| Formula | Space group | Functional | Lowest ω_opt(Γ) (< 0 if imaginary) [1/cm] |
|---|---|---|---|
| TiWSeTe3 | P3m1 | r²SCAN+rVV10 | 20.60 |